r²SCAN+U run on Cr2 Ni1 O7 (P2₁/c, No. 14), (211̄) facet (remark: perhaps lowered by a distortion) finished: surface energy = 0.3 J/m²
r²SCAN+rVV10 run on ZrTiO4 (C2/c) finished: volume = 11 Å³ per atom
r2SCAN run on MgCd3Si4As8 (P1), (1-20) surface finished: surface energy = 0.6 J/m²
Boltzmann equation in r²SCAN run on Al1 La3 Te6 (Cmc2₁, No. 36), temperature: 300 finished: mean lattice thermal conductivity at 300 K by the Boltzmann equation in r2SCAN = 1.40 W/(m K), lattice thermal conductivity in its worst direction at 300 K by the Boltzmann equation in r2SCAN = 1.22 W/(m K), ratio of the best direction's lattice thermal conductivity to the worst's at 300 K by the Boltzmann equation in r2SCAN = 1.22, mean width of the phonons, as a share of their frequency, at 300 K by the Boltzmann equation in r2SCAN = 1.30 %, share of the lattice thermal conductivity that is tunnelling between modes at 300 K by the Boltzmann equation in r2SCAN = 8.44 %
PBEsol run on Pa2CdC (P63/mmc) finished: shear modulus = 37 GPa, Young's modulus = 96 GPa
HSE06 run on defect-spinel Al₂S₃ finished: calculated band gap = 2.6 eV [experiment: Al2S3 (wurtzite): band gap 4.1 eV (298 K)]
r²SCAN+DMFT at 600 K with no U on the anions, paramagnetic run on SrYTi2O6 (Pmn21), double counting: following, bands: r2scan, kelvin: 600, wavelength: 5000 finished: energy of the lowest plasmon by DMFT, for the best-conducting or the mean polarisation = 1.22 eV
PBEsol run on Cu2 Mg1 Sc1 (Fm3̄m, No. 225) finished: resistivity at 300 K of a square wire 8 nm wide, with spin-orbit coupling = 20.6 μΩ cm
r2SCAN run on PbMoO4 (P21/c), temperature: 300 finished: lattice thermal conductivity in its best direction at 300 K by the Boltzmann equation in r2SCAN = 0.86 W/(m K), mean lattice thermal conductivity with one isotope of each element at 300 K by the Boltzmann equation in r2SCAN = 0.70 W/(m K), share of the heat-carrying phonons' scattering that is by four-phonon collisions at 300 K by the Boltzmann equation in r2SCAN = 19.7 %, free path beyond which half of the heat is carried at 300 K by the Boltzmann equation in r2SCAN = 0.8 nm, lattice thermal conductivity along a at 300 K by the Boltzmann equation in r2SCAN = 0.52 W/(m K), lattice thermal conductivity along b at 300 K by the Boltzmann equation in r2SCAN = 0.86 W/(m K) [experiment: PbMoO4 (I41/a): thermal conductivity 1.5 W/(m K) (same along a and c)]
r2SCAN run on Ag2 Au3 Rb1 (Cmmm, No. 65), (221) facet finished: surface energy = 0.7 J/m²
r2SCAN run on Ca1 Ga8 Sr2 (Immm, No. 71), (100) facet finished: work function = 3.6 eV
r2SCAN run on Mo2C (Pn-3m) finished: root-mean-square Fermi velocity = 4.77 10⁵ m/s, plasma frequency along a = 5.02 eV, plasma frequency along b = 5.02 eV, plasma frequency along c = 5.02 eV
PBEsol run on Au1 Ga1 Li1 (P6₃/mmc, No. 194) finished: shear modulus = 30 GPa, Young's modulus = 79 GPa
HSE06 run on BiZn2AlTe2 (P3m1) finished: calculated least direct gap = 1.21 eV
r²SCAN's bands fitted to HSE06's (with spin-orbit coupling) run on Ag3 Au3 P12 Sn10 (R3m, No. 160), temperature: 600, bands: hse06, carriers: holes, doping: 19 finished: band gap of the bands used, in HSE06 with spin-orbit coupling = 0.89 eV
r2SCAN run on Ir2PtInSn2 (Amm2) finished: formation energy = -0.3 eV per atom